When the recoil ejection of S from the surface of initially bare Cu(110), then modified (added S: 2.8 per nm²) (kick along the outward normal to the S atom, which has 5 S-Cu bonds to the surface and is outermost, 0.72 nm² cell at 0 K, one trajectory after a recoil of 5.594 eV) is calculated with r2SCAN molecular dynamics, the height gained by the sulfur atom after 9.22 fs is 0.52 Å, the height gained by the sulfur atom after 19.88 fs is 1.05 Å, the height gained by the sulfur atom after 33.39 fs is 1.58 Å, the height gained by the sulfur atom after 48.54 fs is 2.02 Å, the height gained by the sulfur atom after 72.48 fs is 2.53 Å and the height gained by the sulfur atom after 106.46 fs is 3.04 Å.
When the reaction (O)2SiHCl* + H2O → (O)2SiH(OH)* + HCl (co-reactant's ligand exchange; following O-H* + SiHCl3 → O-SiHCl2* + HCl and then O-H* + O-SiHCl2* → (O)2SiHCl* + HCl; the grafted Si is bonded to two O of the surface) on amorphous SiO2 with 4.1 OH per nm² (1.45 nm² cell) is calculated with transition-state theory on r2SCAN+rVV10 (remark: this method missed its lab check on barriers; one patch of a glass that a learned potential made; the saddle may be that of another motion), the lg(k/s⁻¹) for passage over the barrier from the adsorbed state at 300 °C is 3.3 and the lg(k/s⁻¹) for passage over the barrier from the adsorbed state at 400 °C is 4.3.